Computed values

LaCaBa10 in I4/mmm
functional: DFT-HSE06
remark: doubtful: the cell and its end members may not have kept one structure
enthalpy of mixing ΔH_mix from the P4/mmm end members Ba5Ca and Ba5La: 2.359 meV/atom

PtZr3S3Se5 in P3m1
functional: r2SCAN+rVV10
remark: doubtful
c lattice constant: 23.49 Å